Calculated properties

* SnCsI2Cl [P4/mmm]: optB88-vdW (remark: doubtful: the cell and its end members may not have kept one structure) mixing enthalpy with respect to Pm-3m CsSnI3 and Pm-3m CsSnCl3 5.722 meV per atom